Simulation summary

| Compound | System | Theory | Remark | Result |
|---|---|---|---|---|
| clean (110) surface of IrO2 | etch step *Ir + *OH + HF(g) → *Ir-F + H2O(g) (HF turning OH into H2O; once the site has reacted with 1 HF), 1.20 nm² cell | rev-vdW-DF2//r²SCAN+rVV10 | not checked against measurements; its electronic state is in doubt; other bonds change too; the saddle covers only part of the step | E_TS − E_products(ads) 0.14 eV |
| clean Ti(0001) | reaction MoO2Cl2 → MoO2Cl* + Cl* (dissociative adsorption), 1.19 nm² cell | RPBE//r²SCAN+rVV10 | r2SCAN+rVV10 missed its lab check on barriers; a higher saddle may lie on the way; a lower path may exist; its electronic state is in doubt; other bonds change too; r2SCAN+rVV10's magnetism here may be an artefact; the saddle covers only a later part of the step; the saddle covers only part of the step | activation energy for the back reaction 0.27 eV |